First-principles data

[rev-vdW-DF2] reaction H2O* + O* → 2 OH* on Ni-terminated δ-Ni2Si(100) (axes b < a < c) precovered with 15.3 Si per nm², surface cell area 1.05 nm²: O–H distance in the transition state, breaking bond = 1.21 angstrom, r(H···O) of the newly forming bond in the transition structure = 1.22 angstrom, ν_imag of the transition state (magnitude, slab frozen) = 463 cm-1, total net Bader charge of the adsorbed species in the TS geometry = -1.68 e, change in forward activation energy on including zero-point energy = -0.08 eV
[rev-vdW-DF2] the reaction HCOOH* → HCOO* + H* on Ru(10-15) precovered with 1.8 PhEt per nm², 1.69 nm² cell, PhEt: ethylbenzene: O–H distance in the transition state, breaking bond = 1.35 angstrom, ν_imag of the transition state (magnitude, slab frozen) = 1348 cm-1, total net Bader charge of the adsorbed species in the TS geometry = -0.77 e, change in forward activation energy on including zero-point energy = -0.21 eV